DFT results

Task: estimate the HSE06 ΔSCF on r²SCAN+rVV10 geometries result for an O atom (bonded to C) of intact adsorbed CoCp(CO)2 on monoclinic HfO$_{2}$ ($\bar{1}$11) surface after fluorination (18.3 × 10¹⁴ F atoms/cm²) (at a coverage of 0.76/nm²) (remark: its lab check passed, but had no case like this; the surface is metastable, as it has a lower form; a bond of the surface opens).
Answer: binding energy E$_{b}$ of the oxygen 1s level with respect to the vacuum level of the surface without adsorbates (calibrated to one measured line) 539.49 eV and XPS chemical shift of O 1s from the substrate component 1.54 eV